Calculated properties

We ran r²SCAN on Zr₂TiBi (P4/mmm, #123) and found that its ρλ product along the least favorable axis is 32.2 ×10⁻¹⁶ Ω m².

We ran r²SCAN on NiRu₃Rh₂ (P-1, #2) and found that its ρλ product along the least favorable axis is 11.9 ×10⁻¹⁶ Ω m² and its transport spin polarization is -11 %.

We ran r²SCAN on Ag₂Ga₅Al₄ (C2/m, #12) and found that its ρλ product along the least favorable axis is 13.8 ×10⁻¹⁶ Ω m².

When Pd3S8 (R-3) is calculated with r²SCAN, the ρλ product along the least favorable axis is 19.8 ×10⁻¹⁶ Ω m².

We ran r²SCAN on Sr2PtGa3 (P63/mmc) and found that its ρλ product along the least favorable axis is 29.2 ×10⁻¹⁶ Ω m².

We ran r²SCAN on ScMg₂ (Cmcm, #63) and found that its ρλ product along the least favorable axis is 15.7 ×10⁻¹⁶ Ω m² and its transport spin polarization is -19 %.

When Ag5Au4Sn (C2/m) is calculated with r²SCAN, the ρλ product along the least favorable axis is 14.0 ×10⁻¹⁶ Ω m².

We ran r²SCAN on SrSc₄Au₅ (P4/mmm, #123) and found that its ρλ product along the least favorable axis is 34.1 ×10⁻¹⁶ Ω m².